With DFT-r2SCAN, we obtain for an O atom (neighbours Ga at 1.94 Å (which has 5 O), In at 2.16 Å (6 O), In at 2.20 Å (4 O), In at 2.21 Å (5 O); 3.19 Å from the defect) at an O vacancy holding one H (charge 0; as H on metal; the missing O was bonded to 1 In, 1 Ga and 1 Zn; nearest metals Ga at 1.9 Å, Zn at 2.3 Å, In at 2.3 Å, Zn at 2.7 Å and In at 3.2 Å) in InGaZnO4 (amorphous, low density, 5.24 g/cm³) (remark: a learned potential made the glass; it may ionize in a larger cell; this form is never the stable one in HSE06) a l = 0 component of the spin population in the atom's PAW augmentation sphere of 0.009 electrons and a p-orbital spin population in the atom's PAW sphere of 0.047 electrons.

Calculations on the reaction Ru(tmm)* → Ru* + tmm* on Al-terminated RuAl(100) (tmm: trimethylenemethane) with r2SCAN+rVV10//rev-vdW-DF2 (remark: this method puts whole depositions too far uphill) yield a reaction energy relative to isolated adsorbed species, without coadsorbate interactions of 0.43 eV.